Calculated properties

| Compound | Case | Method | Remark | Result |
|---|---|---|---|---|
| TS of the protolysis SiH(CH3)3(g) + HCl(g) → SiHCl(CH3)2(g) + CH4(g) | singlet path | ωB97X-D3(BJ) | - | magnitude of the imaginary frequency 451 cm-1; Si-H distance (additional bond between the two reactants) 1.83 Å; Si-H Mayer bond order (additional bond between the two reactants) 0.17; total Hirshfeld charge on the first reactant's atoms 0.31 e |
| transition state of the gas-phase oxidative addition Rh(EtCp) + NH3 → RhH(EtCp)(NH2) | singlet path | ωB97X-D3(BJ) | - | magnitude of the imaginary frequency 1165 cm-1; total Hirshfeld charge on the first reactant's atoms 0.09 e |
| activated complex in the gas-phase addition reaction between MoO2F2 and BCl3 that gives MoO(BCl2O)ClF2 | singlet path | ωB97X-D3(BJ) | - | magnitude of the imaginary frequency 227 cm-1; total Hirshfeld charge on the first reactant's atoms 0.02 e |
| the transition state of the gas-phase ligand exchange RhCl(CO)2 + SiH(CH3)3 → RhH(CO)2 + SiCl(CH3)3 | singlet path, step 2 of 2 | ωB97X-D3(BJ) | - | magnitude of the imaginary frequency 99 cm-1; Rh-Si distance (additional bond between the two reactants) 2.61 Å; Rh-Si Mayer bond order (additional bond between the two reactants) 0.44; total Hirshfeld charge on the first reactant's atoms 0.00 e |
| transition state of the gas-phase ligand metathesis of TiBr4 with Al(CH3)3 yielding Ti(CH3)Br3 and Al(CH3)2Br | singlet path, step 2 of 2 | ωB97X-D3(BJ) | - | magnitude of the imaginary frequency 50 cm-1; total Hirshfeld charge on the first reactant's atoms -0.13 e |
| gas-phase transition state leading from Ni(PF3)3 and SiH4 to the oxidative-addition product NiH(SiH3)(PF3)3 | triplet path | ωB97X-D3(BJ) | - | magnitude of the imaginary frequency 186 cm-1; total Hirshfeld charge on the first reactant's atoms 0.16 e; net spin population on the first reactant's atoms 1.59 |
| transition state of the gas-phase reaction Hf(CH3)2Cp2 + SiH3NHSiH3 → Hf(N(SiH3)2)(CH3)Cp2 + CH4 | singlet path; second reactant: a molecular model of an imide bridge; surface modeled: silicon nitride | ωB97X-D3(BJ) | - | magnitude of the imaginary frequency 1129 cm-1; Hf-H distance (additional bond between the two reactants) 2.15 Å; Hf-H Mayer bond order (additional bond between the two reactants) 0.19; total Hirshfeld charge on the first reactant's atoms 0.12 e |
| the transition state of the gas-phase reaction CoCp2 + Si(OH)(NH2)3 → Co(OSi(NH2)3)Cp + CpH | quartet path; second reactant: a molecular model of a silanol on nitride; surface modeled: silicon nitride | ωB97X-D3(BJ) | another of the model's groups binds in the highest saddle, which may lie too low | magnitude of the imaginary frequency 1214 cm-1; Co-N distance (additional bond between the two reactants) 2.15 Å; Co-N Mayer bond order (additional bond between the two reactants) 0.43; total Hirshfeld charge on the first reactant's atoms 0.01 e; net spin population on the first reactant's atoms 2.89 |
| the transition state of the gas-phase ligand exchange NiCl2 + Si2H6 → NiHCl + SiH3SiH2Cl | triplet path | ωB97X-D3(BJ) | - | magnitude of the imaginary frequency 244 cm-1; Ni-Si distance (shorter additional bond between the two reactants) 2.69 Å; Ni-Si Mayer bond order (shorter additional bond between the two reactants) 0.26; Ni-Si distance (longer additional bond between the two reactants) 2.76 Å; Ni-Si Mayer bond order (longer additional bond between the two reactants) 0.23; Ni-H distance (additional bond between the two reactants) 1.85 Å |
| the transition state of the gas-phase ligand exchange Ti(N(CH3)2)3Cp + AlH3 → TiH(N(CH3)2)2Cp + AlH2(N(CH3)2) | singlet path | ωB97X-D3(BJ) | - | magnitude of the imaginary frequency 54 cm-1; Ti-Al distance (additional bond between the two reactants) 3.17 Å; Ti-Al Mayer bond order (additional bond between the two reactants) 0.24; total Hirshfeld charge on the first reactant's atoms 0.18 e |
| the transition state of the gas-phase protolysis HfI4 + CH3OH → Hf(CH3O)I3 + HI | singlet path | ωB97X-D3(BJ) | - | magnitude of the imaginary frequency 544 cm-1; total Hirshfeld charge on the first reactant's atoms 0.00 e |
| transition state of the gas-phase silylation Cu(iPr-amd) + SiH4 → Cu(SiH3) + HiPr-amd | singlet path; HiPr-amd: N,N'-diisopropylacetamidine, iPr-amd: N,N'-diisopropylacetamidinate | ωB97X-D3(BJ) | - | magnitude of the imaginary frequency 1191 cm-1; Cu-H distance (additional bond between the two reactants) 1.64 Å; Cu-H Mayer bond order (additional bond between the two reactants) 0.40; total Hirshfeld charge on the first reactant's atoms 0.13 e |